Calculated properties

1. L12 AuCu3 (space group No. 221): DFT (PBE) density of electronic states g(E) within roughly 0.2 eV on either side of the Fermi level 0.314 states/eV per atom
2. gamma-CuTi (space group No. 129): DFT (PBEsol) density of electronic states g(E) within roughly 0.2 eV on either side of the Fermi level 0.603 states/eV per atom, avg. Fermi velocity vF 3.908 10⁵ m/s
3. AgAl (space group No. 166), (11-20) facet, 8.8 Å thin film: DFT (PBEsol) density of electronic states g(E) within roughly 0.2 eV on either side of the Fermi level 0.412 states/eV per atom
4. N3TiZr2 (space group No. 164), (10-10) facet, 8.2 Å thin film: DFT (PBEsol) density of electronic states g(E) within roughly 0.2 eV on either side of the Fermi level 0.561 states/eV per atom
5. CoCu3 (space group Pm-3m), (111) surface, 8.2 Å film: PW91 density of electronic states g(E) within roughly 0.2 eV on either side of the Fermi level 1.034 states/eV per atom, spin polarization near the Fermi level -55.96 %, maximum site-projected spin moment 1.575 Bohr magnetons
6. AuInSn (space group No. 166): PBE+D3(BJ) density of electronic states g(E) within roughly 0.2 eV on either side of the Fermi level 0.363 states/eV per atom
7. ordered W0.8Mo0.2 (space group No. 12): DFT-LDA density of electronic states g(E) within roughly 0.2 eV on either side of the Fermi level 0.470 states/eV per atom
8. ordered Ta0.5Nb0.5Ga3 (space group No. 12): DFT (PBE) density of electronic states g(E) within roughly 0.2 eV on either side of the Fermi level 0.179 states/eV per atom
9. beta-Sn (space group I41/amd): DFT (PBEsol) density of electronic states g(E) within roughly 0.2 eV on either side of the Fermi level 0.503 states/eV per atom, avg. Fermi velocity vF 12.39 10⁵ m/s
10. MoReS4 (space group No. 59), 2D slab, 2-layer stack: PBE+D3(BJ) density of electronic states g(E) within roughly 0.2 eV on either side of the Fermi level 0.463 states/eV per atom
11. GaIn2 (space group No. 69), (010) facet, 9.5 Å thin film: PW91 (remark: doubtful) density of electronic states g(E) within roughly 0.2 eV on either side of the Fermi level 0.446 states/eV per atom
12. Cu5Zn2 (space group No. 166), (11-20) facet, 6.6 Å thin film: DFT (PBE) density of electronic states g(E) within roughly 0.2 eV on either side of the Fermi level 0.388 states/eV per atom
13. Cu3Mg (space group No. 166), (11-20) facet, 5.4 Å thin film: revPBE density of electronic states g(E) within roughly 0.2 eV on either side of the Fermi level 0.404 states/eV per atom
14. rock-salt TiC (space group Fm-3m): DFT (PBE) density of electronic states g(E) within roughly 0.2 eV on either side of the Fermi level 0.150 states/eV per atom, avg. Fermi velocity vF 5.695 10⁵ m/s
15. N3Ti2Zr (space group No. 164), (10-10) facet, 5.3 Å thin film: r2SCAN+rVV10 (remark: doubtful: the average over energy may be far from the value at the Fermi level itself, and can even change the other way) density of electronic states g(E) within roughly 0.2 eV on either side of the Fermi level 0.397 states/eV per atom
16. AlBNSb (space group No. 160): DFT (PBEsol) density of electronic states g(E) within roughly 0.2 eV on either side of the Fermi level 0.144 states/eV per atom, avg. Fermi velocity vF 5.372 10⁵ m/s